Simulation summary

## (310)-oriented antiperovskite Ti3AlC surface
r2SCAN results
E_surf: 2.5 J/m^2